## WMoSe₂Te₂ in Pm, ultrathin sheet, 1 layer
optB88-vdW results
electron affinity: 3.83 eV

## Y₂RhZn in P4/mmm, neutral vacant rhodium site (Va_Rh), 32-atom cell, from the pure elements
vdW-DF-cx results
remark: doubtful: it includes the strain energy of another functional's geometry
defect formation energy: 2.05 eV

## CoNi₄Al₅(110) in P4/mmm, 6.0 Å film
PBEsol results
mean distance to the nearest neighbour: 2.425 Å
distance between the film's outermost nuclei: 4.235 Å
shortest distance between two atoms: 2.367 Å

## PtS in P42/mmc, (101) surface, 9.2 Å film
PBE0@PBE results
electron affinity: 4.74 eV

## tetragonal germania(100), 8.9 Å film
r2SCAN results
surface energy: 1.23 J/m2

## C54 titanium disilicide(010), 10.2 Å film
PBEsol results
work function: 4.65 eV
experiment: TiSi2 (Fddd): work function 4 eV (approximate mid-value of reported values)

## Al4As3Sb in Cm
PBE results
shortest distance between two atoms: 2.464 Å

## Y₂NiPtSb₂ in P4̄m2
PBE results
bulk modulus: 94 GPa

## coesite (silicon dioxide) in C2/c
PBE results
lattice constant a: 7.263 Å
lattice constant b: 12.54 Å
lattice constant c: 7.248 Å
experiment: a = 7.143, c = 12.36 Å (coesite, 296 K, monoclinic setting with gamma = 120 deg, X-ray diffraction, on the paper's own axes)

## ZrSnSSe3 in Cm, sheet, 1 layer
LDA results
density of states within about 0.2 eV of the Fermi level: 0.192 states/eV per atom

## MgSn₂Zn₃S₃Se₃ in P31m
PBE results
highest zone-centre vibration of the computed cell: 312.6 cm⁻¹
hole mass (harmonic mean over directions): 0.508 m_e

## GeSiO4 in C2
MACE-MPA-0 (machine-learned potential) results
volume: 16.5 Å³/atom